Within GGA-PBEsol, the (010) surface plane of Pt$_{2}$SSe$_{2}$Te (Cm) (film 5.7 angstroms in thickness) is found to have a γ$_{surf}$ of 0.94 J/m2.
Within PET-OMat-S (machine-learned potential), the (110) surface plane of face-centered tetragonal In (film 21.9 angstroms in thickness) is found to have a γ$_{surf}$ of 0.29 J/m2. When In (I4/mmm) is measured, the mean surface energy is 0.674 J/m² (high temperature, near melting point).
The (010) surface plane of MoW$_{2}$Si$_{6}$ (Fmmm) (film 15.7 angstroms in thickness) was studied in r²SCAN (remark: doubtful: it includes the strain energy of another functional's geometry), where its γ$_{surf}$ equals 2.59 J/m2.
The (110) surface of B2 TiRu (Pm-3m) (4.4 Å film) was studied in GGA-PBE, where its γ$_{surf}$ equals 2.35 J/m2.
The (100) surface of CeRh2P2 (P4/nmm) (4.1 Å film) was studied in WC (remark: doubtful: it includes the strain energy of another functional's geometry), where its γ$_{surf}$ equals 1.42 J/m2.
The (100) surface plane of GaTlSeTe (P4/mbm) (film 8.5 angstroms in thickness) was studied in GGA-PBE, where its γ$_{surf}$ equals 0.11 J/m2.
The (010) surface of In2BrI (Amm2) (9.3 Å film) was studied in r2SCAN+rVV10 (remark: doubtful: it includes the strain energy of another functional's geometry), where its γ$_{surf}$ equals 0.23 J/m2.
Within GGA-PBE, the (100) surface plane of MoTi$_{3}$N$_{2}$ (Imm2) (film 6.2 angstroms in thickness) (remark: doubtful: it includes the strain energy of another functional's geometry) is found to have a γ$_{surf}$ of 1.81 J/m2.
The (100) surface plane of NiIrSi$_{2}$ (Pmn2$_{1}$) (film 7.0 angstroms in thickness) was studied in r²SCAN (remark: doubtful: it includes the strain energy of another functional's geometry), where its γ$_{surf}$ equals 2.15 J/m2.
Within GGA-PBEsol, the (11-20) surface of Cs2PdC2 (P-3m1) (11.5 Å film) (remark: doubtful: it includes the strain energy of another functional's geometry) is found to have a γ$_{surf}$ of 0.25 J/m2.
Within r²SCAN, the (10$\bar{1}$0) surface plane of β-Nb$_{2}$N (film 4.6 angstroms in thickness) (remark: doubtful: it includes the strain energy of another functional's geometry) is found to have a γ$_{surf}$ of 2.75 J/m2.
The (010) surface of Na2PtO2 (Immm) (7.0 Å film) was studied in PET-OMAD-S (machine-learned potential), where its γ$_{surf}$ equals 0.69 J/m2.